Simulation summary

At the DFT-HSE06 level, Ag2CdO4 [No. 141] shows a lattice thermal conductivity in its best direction at 300 K by the Boltzmann equation in HSE06 of 22.52 W/(m K) and a share of the lattice thermal conductivity in HSE06 at 300 K that is left in grains of 50 nm of 56 %.